{"compound": "Pb4SSe2Te", "space_group": "R3m", "system": "at 4 GPa", "method": "mBEEF", "volume per atom [Å3/atom]": 27.8}